Compound  Space group  Theory  Lowest zone-center optical phonon frequency (negative if imaginary) [cm⁻¹]
Co-Ag-Cu compound Co3Ag4Cu  P2/m, monoclinic  PET-OMat-S (machine-learned potential)  -28.16